formula; symmetry; system; functional; remark; ballistic conductance relative to the clean film along the same crystal direction
tantalum(III) nitride; P6̄m2; suspended (0001)-oriented film, 1.3 nm in thickness,, 9 atomic layers, both faces Ta-terminated, with 6.7 Cl atoms/nm² adsorbed in an ordered layer on the top face, 300 K, current along [11-20]; RPBE on rescaled r²SCAN geometries; "not checked against measurements; a slightly lower magnetic state may exist; the adsorbed atoms are so close that they probably repel and overlap; for the clean film: functionals differ widely on its moments"; 0.547
tantalum monoarsenide; I4₁md; suspended (001)-oriented film, 1.17 nm in thickness,, 8 atomic layers, unlike faces with the top one Ta-terminated, with 8.4 N atoms/nm² adsorbed in an ordered layer on the top face, 300 K, current along the less conductive in-plane <100> axis; RPBE on rescaled r²SCAN geometries; "not checked against measurements; for the clean film: a lower magnetic state may have been missed"; 1.22